Calculated properties

According to RPBE//rev-vdW-DF2, the (CH<sub>3</sub>)<sub>3</sub>CN* + O* → CH<sub>3</sub>C(CH<sub>2</sub>)(CH<sub>3</sub>)N* + OH* step on the (321) surface of Mo has an activation energy relative to the separately adsorbed reactants of 1.71 eV.
At the r2SCAN+rVV10//rev-vdW-DF2 level, the reaction Ir(MeCp)* + O* → Ir(cyclo[C(CH2)CHCHCHCH])* + OH* on Ir(111) (remark: the same calculation in rev-vdW-DF2 missed its lab check; the barrier may be too low, as DFT didn't follow the whole path) shows an activation energy relative to the separately adsorbed reactants of 1.34 eV.
According to optB88-vdW//rev-vdW-DF2, the reaction Ru(chd)(CO)3* + O* → Ru(chd)(CO)2* + CO2* on Ru(0001) precovered with 5.0 O per nm² (1.59 nm² cell, chd: 1,3-cyclohexadiene) (remark: the same calculation in rev-vdW-DF2 missed its lab check on clean surfaces' barriers; the barrier may be too low, as DFT didn't follow the whole path; DFT didn't follow the whole path) has an activation energy relative to the separately adsorbed reactants of 1.61 eV.
At the optB88-vdW//rev-vdW-DF2 level, the reaction Ti(CH3)2Cp2* + H* → Ti(CH3)Cp2* + CH4* on Al-terminated Al3Ti(110) (remark: the same calculation in rev-vdW-DF2 missed its lab check) shows an activation energy relative to the separately adsorbed reactants of 1.38 eV.
According to r2SCAN+rVV10//rev-vdW-DF2, the reaction H2O* + Cl* → HCl* + OH* on Si-terminated Mo5Si3(110) (remark: the same calculation in rev-vdW-DF2 missed its lab check; the top lies below the separated reactants or products) has an activation energy relative to the separately adsorbed reactants of 0.82 eV.
At the RPBE//rev-vdW-DF2 level, the surface reaction Si<sub>3</sub>H<sub>8</sub>_ads + I_ads → SiH<sub>3</sub>SiH<sub>2</sub>SiH<sub>2</sub>_ads + HI_ads on Si-terminated tetragonal MoSi<sub>2</sub>(112) shows an activation energy relative to the separately adsorbed reactants of 1.31 eV.
According to r2SCAN+rVV10//rev-vdW-DF2, the reaction Rh(cod)(Cp)* + O* → Rh(Cp)* + cyclo[CH(O)CH2CH2CHCHCH2CH2CH]* on Rh(111) (cod: 1,5-cyclooctadiene) (remark: the same calculation in rev-vdW-DF2 missed its lab check; the path may rise further; only an estimate, as no saddle converged; the slab's lower magnetic state isn't used) has an activation energy relative to the separately adsorbed reactants of 1.15 eV.
According to r2SCAN+rVV10//rev-vdW-DF2, the step in which adsorbed AlH<sub>2</sub> and adsorbed NiCl<sub>2</sub> react to give adsorbed AlH<sub>2</sub>Cl and adsorbed NiCl on Al/Ni-terminated NiAl(110) (remark: the same calculation in rev-vdW-DF2 missed its lab check; the saddle is only one stage's, and another may be higher; DFT didn't follow the whole path) has an activation energy relative to the separately adsorbed reactants of 0.16 eV.
According to r2SCAN+rVV10//rev-vdW-DF2, the reaction Al(CH3)2Cl* + TaI5* → Al(CH3)2ClI* + TaI4* on Al-terminated Al3Ta(110) (remark: the same calculation in rev-vdW-DF2 missed its lab check; close to its periodic image, so may depend on the cell's size; further bonds break past the saddle) has an activation energy relative to the separately adsorbed reactants of 0.86 eV.
According to RPBE//rev-vdW-DF2, the reaction H2O* + Cl* → HCl* + OH* on Si/Ti-terminated C54-TiSi2(131) (axes a < b < c) (remark: freeing the products takes more than this barrier; a reactant or product has no intact minimum) has an activation energy relative to the separately adsorbed reactants of 1.31 eV.
According to rev-vdW-DF2, the CH<sub>2</sub>CN* + O* → CHCN* + OH* step on the (110) surface of W (remark: this method missed its lab check) has an activation energy relative to the separately adsorbed reactants of 1.69 eV.
At the r2SCAN+rVV10//rev-vdW-DF2 level, the reaction ScCp2* + AlH(CH3)2Cl* → ScHCp2* + Al(CH3)2Cl* on Al/Sc-terminated Al3Sc(111) (remark: the same calculation in rev-vdW-DF2 missed its lab check; the saddle is only one stage's, and another may be higher; DFT didn't follow the whole path) shows an activation energy relative to the separately adsorbed reactants of 0.91 eV.
At the rev-vdW-DF2 level, the reaction SiH4* + F* → SiH3* + HF* on Si-terminated tetragonal WSi2(112) (remark: this method missed its lab check) shows an activation energy relative to the separately adsorbed reactants of 1.96 eV.
At the RPBE//rev-vdW-DF2 level, the reaction of adsorbed TaH with adsorbed H to give adsorbed Ta and adsorbed H<sub>2</sub> on the Si-terminated (10-12) surface of TaSi<sub>2</sub> (remark: the surface itself rearranges) shows an activation energy relative to the separately adsorbed reactants of 0.98 eV.